Calculated properties

## a-SiO2 with 4.1 surface OH sites per nm², band of the Si-O stretch of OH bonded to Si (mixed with the bend of OH bonded to Si; motion of the slab's own bonds; the higher in wavenumber of 2 such; one mode per cell) at the reacting site before the step O-H* + O-SiH3* → (O)2SiH2* + H2 (earlier: SiH3(NiPr2) binds at O-H and loses NiPr2 as HNiPr2), 1.5 nm² supercell
rev-vdW-DF2 results
remark: such values missed their lab check in r2SCAN+rVV10; one small patch, and a learned potential made the glass
harmonic vibrational frequency: 1033 1/cm

## alpha-quartz GeO2 (space group P3121), N on O's site next to P on Ge's site, charge 0, C1 symmetry, local vibrational mode: the 3rd highest of 7, shared by the defect's P and N, in a phonon gap
PBEsol at r²SCAN's lattice results
remark: its lab check passed, but had no case like this
harmonic frequency: 708 1/cm